Calculations on intermetallic CaNd5In3 (space group P-62m) with r2SCAN yield a density of 6.58 g/cm³, an energy above competing phases of -3 meV/atom and a states at Fermi level of 0.40 per eV per atom.
Calculations on the (10-1) facet of bismuth gold oxide Bi3AuO6 (space group P2/m) with r2SCAN yield a surface energy of 0.36 J/m².
With r²SCAN+rVV10, we obtain for the (10-14) facet of calcite-type BInO3 an ionization potential of 7.14 eV.
Calculations on the (120) facet of magnesium zinc oxide MgZnO2 (space group Pmc2_1) with r2SCAN yield a surface energy of 1.32 J/m².
With r2SCAN, we obtain for interstitial C in Cu3Ag (space group P4/nmm) (remark: for that concentration alone) a binding energy of one added C atom of -2.45 eV.
With r2SCAN, we obtain for SrAl2Si2 (space group P-3m1) a formation energy of -0.36 eV per atom.
With band alignment in G0W0 (on r²SCAN's bands), we obtain for the (11-20) surface of NaSr3NbO6 (space group R-3c) an ionisation energy by G0W0 at the most stable face of 5.07 eV and an electron affinity by G0W0 of -0.52 eV.
With r2SCAN, we obtain for the (111) facet of actinium indium telluride Ac2InTe (space group Fm-3m) a surface energy of 0.41 J/m².
Calculations on the (331) facet of intermetallic Sc2OsAu (space group Fm-3m) with r²SCAN+rVV10 yield a surface energy of 1.92 J/m².
With r²SCAN+rVV10, we obtain for the lithium barium tin sulfide Li2BaSnS4 (space group I-42m) a shear modulus of 22 GPa and a Young's modulus of 56 GPa.
With r²SCAN+rVV10, we obtain for the hafnium copper antimonide Hf5CuSb3 (space group P6_3/mcm) a shear modulus of 77 GPa and a Young's modulus of 194 GPa.
Calculations on InAl2N3 (space group Cmc21) with LDA yield a volume of 11.6 Å³ per atom.
With r²SCAN+rVV10, we obtain for Ag2HgSiTe4 (space group I-4) a shear modulus of 14 GPa and a Young's modulus of 38 GPa.
Calculations on the strontium calcium oxide SrCa4O5 (space group R-3m) with G₀W₀@r²SCAN yield a calculated band gap by G0W0 of 6.07 eV.
With r²SCAN+U ΔSCF, scaled to measurement, we obtain for paralstonite BaC2CaO6 an estimated energy of Ce³⁺'s lowest 4f-5d absorption of 3.60 eV.
With r2SCAN, we obtain for the neodymium gallium antimonide NdGaSb2 (space group I-42d) a formation energy of -0.77 eV per atom.
Calculations on the (10-10) facet of intermetallic Ce2Co15Ga2 (space group R-3m) with r2SCAN (remark: perhaps lowered by a distortion) yield a surface energy of 1.96 J/m².
With r2SCAN, we obtain for Li3Cd2SbO6 (space group C2/m) a bulk modulus of 90 GPa.
Calculations on the magnesium cadmium sulfide MgCd3S4 (space group P-43m) with derived from HSE06, and from the study of doping limits (r²SCAN+rVV10, against HSE06's band edges) yield a span between the two doping limits of 3.07 eV.
With r²SCAN+rVV10, we obtain for the niobium manganese phosphide NbMn2P12 (space group C2/c) a formation energy of -0.41 eV per atom.
With r²SCAN+U+rVV10, we obtain for the manganese oxide Mn5O8 (space group C2/m) a net magnetic moment of 0.00 μB per atom.
Calculations on BaO3Si (space group P2_12_12_1) with r²SCAN (on a learned potential's structures, which DFT didn't relax again where its forces were small, with any size correction from that potential's own relaxations) yield a migration barrier for interstitial Cu along the easiest path of 0.169 eV.
With r2SCAN, we obtain for YZrNi2 (space group P21/m) a shear modulus of 30 GPa and a Young's modulus of 82 GPa.
Calculations on the (210) facet of half-Heusler PdSnTi with r²SCAN+rVV10 yield a surface energy of 1.95 J/m².
Calculations on the (001) facet of matlockite-type BaClF (space group P4/nmm) with r2SCAN yield an ionization potential of 7.64 eV.
Calculations on the (310) surface of Fe4Pt (space group I4/m) with r2SCAN (remark: on (310), next to Fe) yield a barrier to splitting gaseous N2 in r2SCAN of 0.48 eV, a barrier to splitting adsorbed N2 in r2SCAN of 1.38 eV, a transition-state energy for splitting N2 in r2SCAN of 0.476 eV and an energy of N2's fragments side by side in r2SCAN of -1.50 eV.
Calculations on the (001) facet of Ag2HgSe3SiTe (space group P1) with r²SCAN+rVV10 (remark: may be polar) yield a surface energy of 0.41 J/m².
Calculations on BaCa2(CO3)2F2 (space group Cmcm) with r2SCAN yield a bulk modulus of 66 GPa.
With HSE06, we obtain for ZnBe3Te4 (space group P-43m) a volume of 23.9 Å³ per atom.
With the study of adsorption in HSE06+D4 (starting from r²SCAN's structures), we obtain for the (151) facet of lithium nickel aluminum oxide LiNi3AlO5 (space group C2/m) an adsorption energy of H by HSE06+D4 of 0.92 eV.
Calculations on the (0001) facet of hafnium gallium nitride Hf4GaN2 (space group P6_3/mmc) with r2SCAN yield a work function of 4.64 eV.
With r²SCAN+rVV10, we obtain for H2NaP (space group C2/c) a formation energy of -0.27 eV per atom.